Compound, Space group, System, Theory, Remark, Result
Sr₄Zn₂SbP₃, "Cm, monoclinic", -, GGA-PBEsol, -, volume 26.0 Å³ per atom
Ru₂B₃, "P6₃/mmc, hexagonal", "boron-site chlorine (Cl_B) (6-fold site), 1 in every 24 substituted", PET-MAD-S 1.6 (machine-learned potential), -, substitution energy 4.81 eV
CaMg₂Ti₂O₇, "Imm2, orthorhombic", "neutral missing titanium atom (V_Ti), calculated in a cell of 24 atoms", HLE16, -, net spin moment of the cell 4 μB; largest spin moment on one atom 0.900 μB
Rh₃Cu₇(100) surface, "C2/m, monoclinic", t_film = 12.9 Å, HSE, doubtful: it includes the strain energy of another functional's geometry, surface energy 2.04 J/m²
ThOsSi3, I4mm, -, r2SCAN+SOC, -, density of states within about 0.4 eV of the Fermi level 0.328 states/eV per atom
RuAl₆, "Cmcm, orthorhombic", "ruthenium-site iron (Fe_Ru), 1 in every 4 substituted", r²SCAN, -, density of states within about 0.4 eV of the Fermi level 0.271 states/eV per atom
YTaN₂O(010) surface, "Pmc2₁, orthorhombic", t_film = 18.4 Å, r²SCAN, -, surface energy 0.98 J/m²
HfZrSn₂Se₈, "P-1, triclinic", -, r2SCAN+D3(BJ), -, density 5.979 g/cm³; mean distance to the nearest neighbour 2.680 Å; lattice constant a 6.621 Å; lattice constant b 7.567 Å; lattice constant c 7.664 Å; mean distance from Hf to its 6 nearest neighbours 2.683 Å
Ga₂Al₃AsSb₄(010) surface, "Cm, monoclinic", t_film = 8.6 Å, r2SCAN+D3(BJ)-ATM, -, electron affinity 4.01 eV
Zr2TiGe2, P4/mbm, "neutral Zr vacancy, 30-atom cell, from the pure elements", HSE, doubtful: it includes the strain energy of another functional's geometry, formation energy 3.83 eV
BiTeS, C2/m, "(110) surface, 8.2 Å film", LDA, doubtful, work function 4.47 eV
WSb₂S, "C2/m, monoclinic", -, LDA, -, density of states within about 0.2 eV of the Fermi level 0.165 states/eV per atom